Formula & System & Theory & Remark & Thermodynamically stable charge state at EF = E_VBM of orthorhombic Hf0.5Zr0.5O2 [e] & Most stable charge state for EF at the conduction band minimum of orthorhombic Hf0.5Zr0.5O2 [e] \\
\hline
O vacancy complexed with NH near the o-Hf0.5Zr0.5O2(100)/a-Al2O3 heterointerface & 0.7 Å into the amorphous Al2O3 from interface 1 & TASK & one site in one model; shallow levels aren't counted & 2 & 0.00 \\